Task: estimate the r2SCAN+rVV10 shifted to the HSE06 gap result for Pb₂PaCl₈ (space group C2/m, monoclinic).
Answer: optical absorption edge at 1 μm⁻¹ (direct transitions only) 4.28 eV, calculated E_onset − E_g 1.32 eV, optical absorption edge at 10 μm⁻¹ (direct transitions only) 5.89 eV, direct absorption coefficient at 589 nm 0.00 per μm and ideal PCE at 0.5 μm absorber thickness (direct transitions only) 0.5 %

Q: What does r2SCAN+rVV10 shifted to the HSE06 gap give for C₈H₈Br₂O₂ (space group P2₁/c, monoclinic)?
A: The optical absorption edge at 1 μm⁻¹ (direct transitions only) is 4.08 eV, the calculated E_onset − E_g is 0.00 eV, the optical absorption edge at 10 μm⁻¹ (direct transitions only) is 4.22 eV, the direct absorption coefficient at 589 nm is 0.00 per μm and the ideal PCE at 0.5 μm absorber thickness (direct transitions only) is 0.0 %.

Q: What does r2SCAN shifted to the HSE06 gap give for CsAgAc₂F₈ (space group P2/m, monoclinic)?
A: The optical absorption edge at 1 μm⁻¹ (direct transitions only) is 6.26 eV, the calculated E_onset − E_g is 1.16 eV, the optical absorption edge at 10 μm⁻¹ (direct transitions only) is 7.81 eV, the direct absorption coefficient at 589 nm is 0.00 per μm and the ideal PCE at 0.5 μm absorber thickness (direct transitions only) is 0.0 %.

Q: What does r2SCAN shifted to the HSE06 gap give for LiHF₂ (space group R3̄m, rhombohedral)?
A: The optical absorption edge at 1 μm⁻¹ (direct transitions only) is 10.73 eV, the calculated E_onset − E_g is 0.05 eV, the optical absorption edge at 10 μm⁻¹ (direct transitions only) is 11.12 eV, the direct absorption coefficient at 589 nm is 0.00 per μm and the ideal PCE at 0.5 μm absorber thickness (direct transitions only) is 0.0 %.

Task: estimate the r2SCAN shifted to the HSE06 gap result for NaCa₂ReO₆ (space group P2₁/c, monoclinic).
Answer: optical absorption edge at 1 μm⁻¹ (direct transitions only) 3.85 eV, calculated E_onset − E_g 0.23 eV, optical absorption edge at 10 μm⁻¹ (direct transitions only) 4.11 eV, direct absorption coefficient at 589 nm 0.00 per μm and ideal PCE at 0.5 μm absorber thickness (direct transitions only) 0.2 %

Q: What does r2SCAN shifted to the HSE06 gap give for Li₃Lu(BO₃)₂ (space group P2₁/c, monoclinic)?
A: The optical absorption edge at 1 μm⁻¹ (direct transitions only) is 7.27 eV, the calculated E_onset − E_g is 0.68 eV, the optical absorption edge at 10 μm⁻¹ (direct transitions only) is 7.96 eV, the direct absorption coefficient at 589 nm is 0.00 per μm and the ideal PCE at 0.5 μm absorber thickness (direct transitions only) is 0.0 %.

Task: estimate the r2SCAN shifted to the HSE06 gap result for Ba₂Gd₂Si₄O₁₃ (space group C2/c, monoclinic).
Answer: optical absorption edge at 1 μm⁻¹ (direct transitions only) 6.74 eV, calculated E_onset − E_g 0.09 eV, optical absorption edge at 10 μm⁻¹ (direct transitions only) 8.12 eV, direct absorption coefficient at 589 nm 0.00 per μm and ideal PCE at 0.5 μm absorber thickness (direct transitions only) 0.0 %

Task: estimate the r2SCAN+rVV10 shifted to the HSE06 gap result for K2TlGdI6 (space group C2).
Answer: optical absorption edge at 1 μm⁻¹ (direct transitions only) 4.11 eV, calculated E_onset − E_g 0.18 eV, optical absorption edge at 10 μm⁻¹ (direct transitions only) 5.04 eV, direct absorption coefficient at 589 nm 0.00 per μm and ideal PCE at 0.5 μm absorber thickness (direct transitions only) 0.0 %

Q: What does r2SCAN+rVV10 shifted to the HSE06 gap give for Cd[B(OH)₄]₂·2H₂O (space group P2/c, monoclinic)?
A: The optical absorption edge at 1 μm⁻¹ (direct transitions only) is 6.83 eV, the calculated E_onset − E_g is 0.33 eV, the optical absorption edge at 10 μm⁻¹ (direct transitions only) is 7.57 eV, the direct absorption coefficient at 589 nm is 0.00 per μm and the ideal PCE at 0.5 μm absorber thickness (direct transitions only) is 0.0 %.

Task: estimate the r2SCAN+U shifted to the HSE06 gap result for Rb₇DyFe₆O₂(PO₄)₈ (space group P1̄, triclinic) (remark: 4f levels left out).
Answer: optical absorption edge at 1 μm⁻¹ (direct transitions only) 3.89 eV, calculated E_onset − E_g 0.16 eV, optical absorption edge at 10 μm⁻¹ (direct transitions only) 3.95 eV, direct absorption coefficient at 589 nm 0.00 per μm and ideal PCE at 0.5 μm absorber thickness (direct transitions only) 0.2 %

Task: estimate the r2SCAN+rVV10 shifted to the HSE06 gap result for C₁₀H₆Cl₄O₂P₂ (space group P2₁, monoclinic).
Answer: optical absorption edge at 1 μm⁻¹ (direct transitions only) 3.64 eV, calculated E_onset − E_g 0.02 eV, optical absorption edge at 10 μm⁻¹ (direct transitions only) 3.65 eV, direct absorption coefficient at 589 nm 0.00 per μm and ideal PCE at 0.5 μm absorber thickness (direct transitions only) 0.7 %

Q: What does r2SCAN shifted to the HSE06 gap give for RbNaMgP₂O₇ (space group Cmc2₁, orthorhombic)?
A: The optical absorption edge at 1 μm⁻¹ (direct transitions only) is 7.50 eV, the calculated E_onset − E_g is 1.54 eV, the optical absorption edge at 10 μm⁻¹ (direct transitions only) is 8.31 eV, the direct absorption coefficient at 589 nm is 0.00 per μm and the ideal PCE at 0.5 μm absorber thickness (direct transitions only) is 0.0 %.

Q: What does r2SCAN+rVV10 shifted to the HSE06 gap give for Cs₃TlAu₆S₅ (space group P31m, trigonal)?
A: The optical absorption edge at 1 μm⁻¹ (direct transitions only) is 3.31 eV, the calculated E_onset − E_g is 0.32 eV, the optical absorption edge at 10 μm⁻¹ (direct transitions only) is 3.72 eV, the direct absorption coefficient at 589 nm is 0.00 per μm and the ideal PCE at 0.5 μm absorber thickness (direct transitions only) is 2.3 %.

Task: estimate the r2SCAN+rVV10 shifted to the HSE06 gap result for AgSnBr₃ (space group P2₁/m, monoclinic).
Answer: optical absorption edge at 1 μm⁻¹ (direct transitions only) 3.53 eV, calculated E_onset − E_g 0.45 eV, optical absorption edge at 10 μm⁻¹ (direct transitions only) 3.74 eV, direct absorption coefficient at 589 nm 0.00 per μm and ideal PCE at 0.5 μm absorber thickness (direct transitions only) 1.1 %

Q: What does r2SCAN+rVV10 shifted to the HSE06 gap give for Rb₅H₃Cl₂ (space group C2/m, monoclinic)?
A: The optical absorption edge at 1 μm⁻¹ (direct transitions only) is 4.44 eV, the calculated E_onset − E_g is 0.28 eV, the optical absorption edge at 10 μm⁻¹ (direct transitions only) is 5.05 eV, the direct absorption coefficient at 589 nm is 0.00 per μm and the ideal PCE at 0.5 μm absorber thickness (direct transitions only) is 0.0 %.

Task: estimate the r2SCAN+U shifted to the HSE06 gap result for KTl₂CeCl₆ (space group P2₁/c, monoclinic).
Answer: optical absorption edge at 1 μm⁻¹ (direct transitions only) 5.96 eV, calculated E_onset − E_g 1.30 eV, optical absorption edge at 10 μm⁻¹ (direct transitions only) 7.50 eV, direct absorption coefficient at 589 nm 0.00 per μm and ideal PCE at 0.5 μm absorber thickness (direct transitions only) 0.0 %

Q: What does r2SCAN+U shifted to the HSE06 gap give for Cr₂(SO₄)₃ (space group R3̄, rhombohedral)?
A: The optical absorption edge at 1 μm⁻¹ (direct transitions only) is 4.87 eV, the calculated E_onset − E_g is 0.07 eV, the optical absorption edge at 10 μm⁻¹ (direct transitions only) is 5.03 eV, the direct absorption coefficient at 589 nm is 0.00 per μm and the ideal PCE at 0.5 μm absorber thickness (direct transitions only) is 0.0 %.

Q: What does r2SCAN+U shifted to the HSE06 gap give for LaCrO₃ (space group Imma, orthorhombic)?
A: The optical absorption edge at 1 μm⁻¹ (direct transitions only) is 4.70 eV, the calculated E_onset − E_g is 0.42 eV, the optical absorption edge at 10 μm⁻¹ (direct transitions only) is 5.27 eV, the direct absorption coefficient at 589 nm is 0.00 per μm and the ideal PCE at 0.5 μm absorber thickness (direct transitions only) is 0.0 %.

Q: What does r2SCAN+rVV10 shifted to the HSE06 gap give for C10H14N4O2 (space group Cc)?
A: The optical absorption edge at 1 μm⁻¹ (direct transitions only) is 4.84 eV, the calculated E_onset − E_g is 0.10 eV, the optical absorption edge at 10 μm⁻¹ (direct transitions only) is 5.08 eV, the direct absorption coefficient at 589 nm is 0.00 per μm and the ideal PCE at 0.5 μm absorber thickness (direct transitions only) is 0.0 %.

Q: What does r2SCAN+rVV10 shifted to the HSE06 gap give for CsSrDyCl₆ (space group P312, trigonal) (remark: 4f levels left out)?
A: The optical absorption edge at 1 μm⁻¹ (direct transitions only) is 7.05 eV, the calculated E_onset − E_g is 0.05 eV, the optical absorption edge at 10 μm⁻¹ (direct transitions only) is 7.16 eV, the direct absorption coefficient at 589 nm is 0.00 per μm and the ideal PCE at 0.5 μm absorber thickness (direct transitions only) is 0.0 %.

Task: estimate the r2SCAN shifted to the HSE06 gap result for KLiTiN₂ (space group C2/m, monoclinic).
Answer: optical absorption edge at 1 μm⁻¹ (direct transitions only) 3.36 eV, calculated E_onset − E_g 0.37 eV, optical absorption edge at 10 μm⁻¹ (direct transitions only) 3.59 eV, direct absorption coefficient at 589 nm 0.00 per μm and ideal PCE at 0.5 μm absorber thickness (direct transitions only) 1.7 %

Task: estimate the r2SCAN shifted to the HSE06 gap result for Sc₂Ti₂O₇ (space group C2/m, monoclinic).
Answer: optical absorption edge at 1 μm⁻¹ (direct transitions only) 5.58 eV, calculated E_onset − E_g 0.14 eV, optical absorption edge at 10 μm⁻¹ (direct transitions only) 5.62 eV, direct absorption coefficient at 589 nm 0.00 per μm and ideal PCE at 0.5 μm absorber thickness (direct transitions only) 0.0 %

Task: estimate the r2SCAN+rVV10 shifted to the HSE06 gap result for Cs₂RbBr₃ (space group P3̄m1, trigonal).
Answer: optical absorption edge at 1 μm⁻¹ (direct transitions only) 5.56 eV, calculated E_onset − E_g 0.02 eV, optical absorption edge at 10 μm⁻¹ (direct transitions only) 6.21 eV, direct absorption coefficient at 589 nm 0.00 per μm and ideal PCE at 0.5 μm absorber thickness (direct transitions only) 0.0 %

Q: What does r2SCAN+U shifted to the HSE06 gap give for La₂FeInO₆ (space group P2₁/c, monoclinic)?
A: The optical absorption edge at 1 μm⁻¹ (direct transitions only) is 3.87 eV, the calculated E_onset − E_g is 0.36 eV, the optical absorption edge at 10 μm⁻¹ (direct transitions only) is 4.52 eV, the direct absorption coefficient at 589 nm is 0.00 per μm and the ideal PCE at 0.5 μm absorber thickness (direct transitions only) is 0.2 %.

Task: estimate the r2SCAN+rVV10 shifted to the HSE06 gap result for NaH2SeI (space group Pmma).
Answer: optical absorption edge at 1 μm⁻¹ (direct transitions only) 4.63 eV, calculated E_onset − E_g 0.09 eV, optical absorption edge at 10 μm⁻¹ (direct transitions only) 4.94 eV, direct absorption coefficient at 589 nm 0.00 per μm and ideal PCE at 0.5 μm absorber thickness (direct transitions only) 0.0 %

Q: What does r2SCAN+rVV10 shifted to the HSE06 gap give for C6H18Cl2N2O2 (space group P-1)?
A: The optical absorption edge at 1 μm⁻¹ (direct transitions only) is 6.91 eV, the calculated E_onset − E_g is 0.06 eV, the optical absorption edge at 10 μm⁻¹ (direct transitions only) is 7.16 eV, the direct absorption coefficient at 589 nm is 0.00 per μm and the ideal PCE at 0.5 μm absorber thickness (direct transitions only) is 0.0 %.

Q: What does r2SCAN shifted to the HSE06 gap give for Nd₃CuGeS₇ (space group P6₃, hexagonal) (remark: 4f levels left out)?
A: The optical absorption edge at 1 μm⁻¹ (direct transitions only) is 3.04 eV, the calculated E_onset − E_g is 0.45 eV, the optical absorption edge at 10 μm⁻¹ (direct transitions only) is 3.41 eV, the direct absorption coefficient at 589 nm is 0.00 per μm and the ideal PCE at 0.5 μm absorber thickness (direct transitions only) is 4.0 %.

Task: estimate the r2SCAN shifted to the HSE06 gap result for Zn₃(PO₄)₂·H₂O (space group P2₁/c, monoclinic).
Answer: optical absorption edge at 1 μm⁻¹ (direct transitions only) 6.63 eV, calculated E_onset − E_g 1.07 eV, optical absorption edge at 10 μm⁻¹ (direct transitions only) 7.35 eV, direct absorption coefficient at 589 nm 0.00 per μm and ideal PCE at 0.5 μm absorber thickness (direct transitions only) 0.0 %

Q: What does r2SCAN+U shifted to the HSE06 gap give for KFe(CO₃)₂ (space group R3̄, rhombohedral)?
A: The optical absorption edge at 1 μm⁻¹ (direct transitions only) is 3.67 eV, the calculated E_onset − E_g is 0.13 eV, the optical absorption edge at 10 μm⁻¹ (direct transitions only) is 3.81 eV, the direct absorption coefficient at 589 nm is 0.00 per μm and the ideal PCE at 0.5 μm absorber thickness (direct transitions only) is 0.6 %.

Task: estimate the r2SCAN+rVV10 shifted to the HSE06 gap result for Zn2(O2)F4 (space group C2/m).
Answer: optical absorption edge at 1 μm⁻¹ (direct transitions only) 4.82 eV, calculated E_onset − E_g 0.17 eV, optical absorption edge at 10 μm⁻¹ (direct transitions only) 5.14 eV, direct absorption coefficient at 589 nm 0.00 per μm and ideal PCE at 0.5 μm absorber thickness (direct transitions only) 0.0 %

Q: What does r2SCAN+rVV10 shifted to the HSE06 gap give for C₈H₁₀O₄ (space group P2₁/c, monoclinic)?
A: The optical absorption edge at 1 μm⁻¹ (direct transitions only) is 2.87 eV, the calculated E_onset − E_g is 0.00 eV, the optical absorption edge at 10 μm⁻¹ (direct transitions only) is 2.91 eV, the direct absorption coefficient at 589 nm is 0.00 per μm and the ideal PCE at 0.5 μm absorber thickness (direct transitions only) is 6.1 %.

Q: What does r2SCAN+rVV10 shifted to the HSE06 gap give for LuBi₃O₄Cl₄ (space group Amm2, orthorhombic)?
A: The optical absorption edge at 1 μm⁻¹ (direct transitions only) is 4.30 eV, the calculated E_onset − E_g is 0.45 eV, the optical absorption edge at 10 μm⁻¹ (direct transitions only) is 5.19 eV, the direct absorption coefficient at 589 nm is 0.00 per μm and the ideal PCE at 0.5 μm absorber thickness (direct transitions only) is 0.0 %.